Si(100)-(2×1), with one H on each dimer atom, surface Si atom (bonded to H and 2 Si, and to S of the adsorbate; 0.1 Å above the adsorbate-free surface's top heavy atom; one of 2 alike) beside adsorbed atomic S, coverage 0.85 per nm² by r²SCAN ΔSCF on r²SCAN+rVV10 geometries (remark: its lab check passed, but had no case like this; a bond of the surface opens) → core-level Si 2p3/2 binding energy (from the vacuum level of the adsorbate-free surface, calibrated to one measured line) 104.72 eV, core-level Si 2p3/2 binding-energy shift (relative to the substrate's own line) 0.87 eV, initial-state part of the Si 2p3/2 shift (relative to the substrate's own line) 0.42 eV, final-state (screening) part of the Si 2p3/2 shift (relative to the substrate's own line) 0.45 eV